First-principles data

B3LYP run on rock-salt LuN finished: theoretical bandgap = 1.44 eV [measured: band gap 1.6 eV (rock-salt)]